Calculated properties

When an isolated Co adatom on a pseudomorphic Zn monolayer on Cu(100) is calculated with r2SCAN+rVV10 (remark: the adatom is metastable, as it's lower once it enters or rearranges the surface; the adatom is partly embedded, or the surface buckles under it; the added element's arrangement is assumed), the shortest adatom–Zn bond length at the global-minimum site is 2.43 angstrom, the adatom height at the lowest-energy site, relative to the outermost atom of the clean surface is 1.58 angstrom, the net atomic charge from Bader analysis at the most stable site is 0.01 e and the absolute Hirshfeld spin moment of the adatom at its most stable site is 2.07 μ_B.